We ran PBEsol on Pd3Pt9Al4 (Amm2) and found that its calculated density is 15.67 g/cc, its mean nearest-neighbour (NN) spacing is 2.599 Å, its unit cell dimension a is 7.855 Å, its b-axis length is 7.684 Å, its lattice parameter c is 7.663 Å and its average distance from Pt to its 12 nearest neighbors is 2.752 Å.
We ran r²SCAN on PtAg4Cu3 (Pmmm) and found that its calculated density is 11.38 g/cc, its mean nearest-neighbour (NN) spacing is 2.728 Å, its unit cell dimension a is 3.914 Å, its b-axis length is 3.943 Å, its lattice parameter c is 7.729 Å and its average distance from Ag to its 12 nearest neighbors is 2.763 Å.
When orthorhombic ordered KHfBr2.5Cl0.5 (Amm2, orthorhombic) is calculated with r²SCAN, the calculated density is 4.878 g/cc, the mean nearest-neighbour (NN) spacing is 2.859 Å, the unit cell dimension a is 5.498 Å, the b-axis length is 7.992 Å, the lattice parameter c is 13.48 Å and the average distance from Cl to its 2 nearest neighbors is 2.623 Å.
When monoclinic ordered Ga0.6Al0.4As (C2/m, monoclinic) is calculated with r²SCAN, the calculated density is 5.661 g/cc, the mean nearest-neighbour (NN) spacing is 2.630 Å, the unit cell dimension a is 12.42 Å, the b-axis length is 3.752 Å, the lattice parameter c is 9.277 Å and the β angle of the conventional unit cell is 120.0 deg.
We ran r²SCAN on monoclinic Sc2C3N6 (C2/m, monoclinic) and found that its calculated density is 2.885 g/cc, its mean nearest-neighbour (NN) spacing is 1.398 Å, its unit cell dimension a is 13.64 Å, its b-axis length is 3.512 Å, its lattice parameter c is 5.072 Å and its β angle of the conventional unit cell is 95.80 deg.
We ran r²SCAN on orthorhombic AlCu3Zr2 (Fmmm, orthorhombic) and found that its calculated density is 7.021 g/cc, its mean nearest-neighbour (NN) spacing is 2.614 Å and its average distance from Al to its 3 nearest neighbors is 2.519 Å.
We ran PBEsol on monoclinic Fe5MnNi6 (Cm, monoclinic) and found that its calculated density is 8.734 g/cc, its mean nearest-neighbour (NN) spacing is 2.452 Å, its unit cell dimension a is 8.632 Å, its b-axis length is 4.966 Å, its lattice parameter c is 7.445 Å and its β angle of the conventional unit cell is 125.2 deg.
When orthorhombic GaFeIn (Cmcm, orthorhombic) is calculated with PBEsol, the calculated density is 7.975 g/cc, the mean nearest-neighbour (NN) spacing is 2.447 Å and the average distance from Fe to its 14 nearest neighbors is 2.867 Å.
When tetragonal In3Ag3LiBa2Ge (P-4m2, tetragonal) is calculated with r²SCAN, the calculated density is 6.466 g/cc, the mean nearest-neighbour (NN) spacing is 2.956 Å, the unit cell dimension a is 4.845 Å, the lattice parameter c is 11.18 Å, the average distance from In to its 4 nearest neighbors is 2.785 Å and the average distance from Ge to its 4 nearest neighbors is 2.805 Å.
We ran r²SCAN on orthorhombic PdCaGe2 (Cmcm, orthorhombic) and found that its calculated density is 6.327 g/cc, its mean nearest-neighbour (NN) spacing is 2.699 Å, its unit cell dimension a is 4.370 Å, its b-axis length is 10.59 Å, its lattice parameter c is 6.619 Å and its average distance from Ge to its 12 nearest neighbors is 3.033 Å.
We ran r²SCAN on monoclinic AlGaInMn3 (Pm, monoclinic) and found that its calculated density is 6.738 g/cc, its mean nearest-neighbour (NN) spacing is 2.719 Å, its average distance from Ga to its 12 nearest neighbors is 2.786 Å and its average distance from In to its 12 nearest neighbors is 2.829 Å.
When triclinic TiTeSe4O12 (P-1, triclinic) is calculated with r²SCAN, the calculated density is 4.183 g/cc, the mean nearest-neighbour (NN) spacing is 1.747 Å, the unit cell dimension a is 4.817 Å, the b-axis length is 6.952 Å, the lattice parameter c is 8.623 Å and the average distance from Te to its 6 nearest neighbors is 2.161 Å.
When orthorhombic NiTa2Zr4Ge2 (Amm2, orthorhombic) is calculated with r²SCAN, the calculated density is 9.305 g/cc, the mean nearest-neighbour (NN) spacing is 2.695 Å, the unit cell dimension a is 3.494 Å, the b-axis length is 12.92 Å, the lattice parameter c is 7.362 Å and the average distance from Zr to its 2 nearest neighbors is 2.642 Å.
We ran r²SCAN on tetragonal Rh3IrBa4Sb4F4 (I-42m, tetragonal) and found that its calculated density is 7.328 g/cc, its mean nearest-neighbour (NN) spacing is 2.626 Å, its unit cell dimension a is 6.250 Å, its lattice parameter c is 18.72 Å, its average distance from Rh to its 4 nearest neighbors is 2.602 Å and its average distance from Ir to its 4 nearest neighbors is 2.612 Å.
We ran r²SCAN on monoclinic Sr5N2SeS (Cm, monoclinic) and found that its calculated density is 4.101 g/cc, its mean nearest-neighbour (NN) spacing is 2.661 Å, its unit cell dimension a is 14.11 Å, its b-axis length is 4.986 Å, its lattice parameter c is 8.106 Å and its β angle of the conventional unit cell is 124.9 deg.
We ran HSE06 on orthorhombic BiZn2Sr2AsF2 (Imma, orthorhombic) and found that its calculated density is 6.104 g/cc, its mean nearest-neighbour (NN) spacing is 2.575 Å, its unit cell dimension a is 6.007 Å, its b-axis length is 6.040 Å, its lattice parameter c is 18.83 Å and its average distance from Bi to its 4 nearest neighbors is 2.798 Å.